Simulation summary

| crystal | space group | case | theory | LTC in the direction of easiest heat flow at 600 K from the phonon Boltzmann equation at the r2SCAN level [W m⁻¹ K⁻¹] | mean κ_lat at 600 K with no phonon–isotope scattering (r2SCAN phonon BTE) [W m⁻¹ K⁻¹] | four-phonon scattering fraction for heat-carrying modes at 600 K from the Boltzmann transport equation with r2SCAN [%] | phonon mean free path at 50% cumulative lattice thermal conductivity at 600 K (BTE, r2SCAN) [nm] | κ_ph,a (600 K, r2SCAN BTE) [W m⁻¹ K⁻¹] | lattice contribution to the thermal conductivity along b at 600 K (Boltzmann transport, r2SCAN meta-GGA) [W m⁻¹ K⁻¹] |
|---|---|---|---|---|---|---|---|---|---|
| LaVO4 | P21/c | temperature: 600 | r2SCAN | 1.62 | 1.44 | 16.0 | 3.9 | 1.32 | 1.39 |